- amorphous Ta2O5 with 4.7 OH per nm², reaction O-AlMe2* + H2O → O-AlMe(OH)* + CH4 (co-reactant's ligand exchange; following O-H* + AlMe3 → O-AlMe2* + CH4; the grafted Al is bonded to one O and one OH of the surface), 1.27 nm² cell: r2SCAN+rVV10 (remark: one patch of a glass that a learned potential made) length of the newly formed Al–O bond in the product 1.73 Å, length of the newly formed H–O bond in the product 0.97 Å